compound; symmetry; system; theory; result
FeB4; Immm; -; DFT-HSE06; formation energy 0.06 eV/atom
ZrPt2SSe5; P3m1; +1.5% uniaxial strain along [0001]; DFT-r2SCAN; density of states within about 0.2 eV of the Fermi level 0.093 states/eV per atom